Q: What does RPBE//rev-vdW-DF2 give for the reaction Ru(EtCp)2* + H* → Ru(EtCp)* + EtCpH* on Ru(10-15) (EtCpH: 1-ethylcyclopentadiene) (remark: the saddle is only one stage's, and another may be higher; DFT didn't follow the whole path)?
A: The Ea relative to separately adsorbed reactants is 0.99 eV.

Q: What does rev-vdW-DF2 give for the elementary step RhCl(PF3)2* + Al* → Rh(PF3)2* + AlCl* on Rh(111) (remark: this method missed its lab check)?
A: The Ea relative to separately adsorbed reactants is 0.05 eV.

Q: What does RPBE//rev-vdW-DF2 give for the formation of PtCl(CO)2* and SiH3Cl* from PtCl2(CO)2* and SiH3* on the Si-terminated (011) facet of PtSi (unit cell with b < a < c) (remark: a pose with a barely broken bond is lower; the barrier may be far too high, as the path may not begin at the reactant's lowest pose; further bonds break past the saddle; the top lies below the separated reactants or products)?
A: The Ea relative to separately adsorbed reactants is -0.08 eV.

Task: estimate the optB88-vdW//rev-vdW-DF2 result for the reaction (MeCp)* + O* → cyclo[C(CH2)CHCHCHCH]* + OH* on Ir(211) (remark: the same calculation in rev-vdW-DF2 missed its lab check).
Answer: Ea relative to separately adsorbed reactants 1.48 eV